Computed values

[r2SCAN, Reuss's bound at 300 K] CaAgSb (Pnma): Reuss bulk modulus at 300 K by r2SCAN = 51.9 GPa
[r2SCAN+rVV10, Reuss's bound at 300 K] Zr₂BN (Cmcm): Reuss bulk modulus at 300 K by r2SCAN = 207 GPa
[r2SCAN, Reuss's bound at 300 K] Na₂AuP (Cmcm): Reuss bulk modulus at 300 K by r2SCAN = 30 GPa
[r2SCAN, Reuss's bound at 300 K] Tm2NiPd3In2 (Pn-3m): Reuss bulk modulus at 300 K by r2SCAN = 113.6 GPa
[r2SCAN, Reuss's bound at 300 K] K₃Sm(BO₃)₂ (Pnma): Reuss bulk modulus at 300 K by r2SCAN = 54.2 GPa
[r2SCAN, Reuss's bound at 300 K] Pt2AlSbO8 (Imm2): Reuss bulk modulus at 300 K by r2SCAN = 231.9 GPa
[r2SCAN+rVV10, Reuss's bound at 300 K] cubic cadmium selenide (F4̄3m): Reuss bulk modulus at 300 K by r2SCAN = 53 GPa; vs expt.: CdSe (P63mc): bulk modulus = 53 GPa
[r2SCAN, Reuss's bound at 300 K] VO (vanadium monoxide) (Pmmn): Reuss bulk modulus at 300 K by r2SCAN = 177.6 GPa
[r2SCAN, Reuss's bound at 300 K] ScZr (Pmmn): Reuss bulk modulus at 300 K by r2SCAN = 73 GPa
[r2SCAN, Reuss's bound at 300 K] Ca₄TiGe₃N₈ (P4̄): Reuss bulk modulus at 300 K by r2SCAN = 101.8 GPa
[r2SCAN, Reuss's bound at 300 K] NaLuSiO4 (Pnma): Reuss bulk modulus at 300 K by r2SCAN = 107 GPa
[r2SCAN, Reuss's bound at 300 K] CaCu2S2 (P-3m1): Reuss bulk modulus at 300 K by r2SCAN = 76.9 GPa